Computed values

The (100) surface of SiO2 (space group I41/amd) (7.0 Å film) was studied in PBEsol, where its ⟨d_NN⟩ equals 1.701 Å, its slab thickness d between the centres of the outermost atoms equals 5.483 Å and its shortest nearest-neighbor distance equals 1.628 Å.
A 2D sheet of TaHfSe₄ (tantalum hafnium selenide) (space group P2/m, No. 10) (number of layers: 1) was studied in PBE+D3(BJ), where its ⟨d_NN⟩ equals 2.618 Å, its out-of-plane distance between the outermost atoms equals 3.276 Å, its unit-cell edge length a equals 3.576 Å and its unit-cell parameter b equals 6.218 Å.
A (110) slab of MoGeSi (space group I4mm, No. 107) (film thickness 6.9 Å) was studied in PBEsol, where its ⟨d_NN⟩ equals 2.562 Å, its slab thickness d between the centres of the outermost atoms equals 4.828 Å and its shortest nearest-neighbor distance equals 2.507 Å.
Within PBE+D3(BJ), a sheet of ZnBi2Se4 (space group R-3m) (1 layer) is found to have a ⟨d_NN⟩ of 2.773 Å, an out-of-plane distance between the outermost atoms of 10.01 Å and a unit-cell edge length a of 4.024 Å.
Within PBE, a (100) slab of Mn₂AlSb (manganese aluminum antimonide) (space group P2₁, No. 4) (film thickness 9.9 Å) is found to have a ⟨d_NN⟩ of 2.557 Å, a slab thickness d between the centres of the outermost atoms of 8.871 Å and a shortest nearest-neighbor distance of 2.503 Å.
A (112̄0) slab of ZnHgSeTe (space group R3m, No. 160) (film thickness 4.2 Å) was studied in LDA, where its ⟨d_NN⟩ equals 2.466 Å, its slab thickness d between the centres of the outermost atoms equals 3.018 Å and its shortest nearest-neighbor distance equals 2.343 Å.
The (100) surface of orthorhombic OsB2 (space group Pmmn) (8.6 Å film) was studied in PBEsol, where its ⟨d_NN⟩ equals 1.890 Å, its slab thickness d between the centres of the outermost atoms equals 7.042 Å and its shortest nearest-neighbor distance equals 1.710 Å.
Within PBE, the (10-10) surface of RbMnBr3 (space group P63/mmc) (6.6 Å film) is found to have a ⟨d_NN⟩ of 2.851 Å, a slab thickness d between the centres of the outermost atoms of 4.200 Å and a shortest nearest-neighbor distance of 2.664 Å.